Computed values

r²SCAN+rVV10 gives the etch step (*Br)2(*O)3AlBr → the surface without it + AlBr3(g) (AlBr3 leaving; once the site has reacted with 3 HBr) on bare α-Al2O3(0001) (1.37 nm² cell) (remark: the saddle covers only part of the step) a zero-point correction to the activation barrier of -0.01 eV.

rev-vdW-DF2//r²SCAN+rVV10 gives W(NtBu)2(NMe2)2 adsorbed on hydroxylated monoclinic HfO2(-111), with 2.3 terminal OH and 2.3 bridging OH per nm² (coverage 0.57 per nm², intact) (remark: not checked against measurements; at best metastable, as a reacted form is lower in r2SCAN+rVV10) an adsorption energy (negative if bound) of -1.42 eV.